Computed values

LAK on r²SCAN geometries run on amorphous In-Zn oxide (In:Zn = 1:2), O atom (bonded to 2 In and 2 Zn; to 3 In and 2 Zn without the defect; 3.39 Å from the defect) at an O vacancy holding two H (charge 0; as two H on metals; the missing O was bonded to 4 In; nearest metals In at 2.3 Å, In at 2.6 Å, In at 2.6 Å, In at 2.8 Å and Zn at 3.0 Å) (remark: such values missed their lab check; a learned potential made the glass) finished: nuclear quadrupole coupling constant C_Q of ¹⁷O = 1.33 MHz
r²SCAN+rVV10 run on bare TiN(100), reaction GaMe3 → C3H8Ga* + H* (by C-H scission, with the H going to the surface's N; GaMe3 = trimethylgallium), 1.16 nm² cell (remark: this method missed its lab check on barriers) finished: energy barrier with respect to the adsorbed state = 1.37 eV, E_TS relative to the separated reactants = -0.21 eV
ωB97M-V//PBE0-D3(BJ) run on gaseous Co(dmae)3, dmae: 2-dimethylaminoethoxo (remark: a ground state's spin is unsure) finished: energy of the quintet relative to the triplet = 2.4 kJ/mol, energy of the BS singlet above the triplet = 23.0 kJ/mol
scalar-relativistic r²SCAN run on an isolated pair of neutral Sc and Rh atoms, lowest electronic state found, classical scattering by the repulsive part of the potential, Sc striking Rh at rest, by laboratory energy (remark: not checked against measurements) finished: nuclear stopping cross section at 144 eV = 222 eV Å², nuclear stopping cross section at 431 eV = 432 eV Å², nuclear stopping cross section at 1437 eV = 815 eV Å², nuclear stopping cross section at 4311 eV = 1240 eV Å²
rev-vdW-DF2//r²SCAN+rVV10 run on hydroxylated m-ZrO₂(1̄11) with 4.5 bridging OH/nm², reaction O-H* + butanal → O-(butanal·H)*, simulation cell cross-section 1.33 nm² (remark: r2SCAN+rVV10 missed its lab check on barriers; includes a rearrangement of the surface) finished: energy barrier with respect to the adsorbed state = 0.64 eV
harmonic transition-state theory on RPBE//rev-vdW-DF2 run on CHCOH(a) → CHCO(a) + H(a) on the Cu(111) facet (remark: a much lower path may exist) finished: log10(k_f/s⁻¹) at 200 °C = 3.0, log10(k_f/s⁻¹) at 300 °C = 5.0, log10(k_f/s⁻¹) at 400 °C = 6.5, log10 of the reverse reaction rate per site in s⁻¹ at unit coverages and 300 °C = 0.0, log10 γ at 300 °C, γ = reaction probability per gas-surface collision = -3.3
DFT-HSE06 run on Cl on N's site in free-standing monolayer h-BN (remark: such values missed their lab check) finished: acceptor ionization energy (-/0) = 5.41 eV, CTL (0/-1) w.r.t. vacuum = -1.16 eV
r²SCAN ΔSCF run on cubic diamond (carbon), C–Mg defect pair (Cᵢ–Mg_C), charge -2, atom: C with 3 C at 1.33 to 1.39 Å, bonded to the defect's own C (remark: such values missed their lab check) finished: change in carbon 1s binding energy from its perfect-crystal value = -6.37 eV, initial-state C 1s binding-energy shift with respect to the pristine crystal = -6.08 eV, final-state contribution to the C 1s core-level shift relative to the perfect crystal = -0.29 eV
r²SCAN+rVV10 run on rearranged clean β-Ga₂O₃(010) following O → 2 Cl substitution at 2.9 sites/nm², reaction O(surface) + 2 HCl(g) → 2 Cl(surface) + H2O(g), 1.37 nm^2 surface supercell (remark: not checked against measurements; a rebuilt layer, which a real surface needn't reach) finished: avg. reaction energy, zero to current coverage = -2.42 eV, coverage-averaged reaction energy, 0.7 nm⁻² → this coverage = -2.21 eV
DFT-r2SCAN run on rutile tin(IV) oxide, P incorporated on the O sublattice (P_O), ground-state configuration in each charge state (remark: the same atoms are lower as another defect; a doubtful state; not checked against measurements) finished: relaxation volume ΔV_rel of the +3 charge state, Fermi energy at the valence band edge = 25.3 Å^3, relaxation volume for q = +3, E_F at the CBM = 51.0 Å^3, change in formation energy per unit tensile biaxial strain in the (001) plane for charge state +3 with the Fermi level at the valence band maximum = -413 meV/%, lowest slope of formation energy vs. tensile strain among defect orientations, uniaxial stress along [100], charge +3, Fermi level at the valence band maximum = -100 meV/%, maximum strain derivative of the defect formation energy over orientations, uniaxial tension along [100], charge state +3, Fermi level at the VBM = -65 meV/%
ωB97X-D3(BJ) run on gaseous SrF2⁺, doublet, cation of: strontium difluoride finished: Sr–F interatomic distance (central atom to ligand) = 2.213 Å, F–Sr–F interatomic angle = 52 °
r²SCAN ΔSCF on r²SCAN+rVV10 geometries run on H-covered Si(100)-p(2×1) with all dimers doubly occupied (one H per dimer Si), In atom (in CH3In; bonded to C, and to 2 Si of the surface) of reacted InMe3 (split into CH3In (on Si) and 2 × CH3 (on Si)), surface coverage 0.85 nm⁻² (remark: its lab check passed, but had no case like this; its calibration, in a metal, may not carry over; other products may be lower) finished: E_B(In 3d5/2) (adsorbate-free surface E_vac = 0, calibrated to one experimental line) = 449.13 eV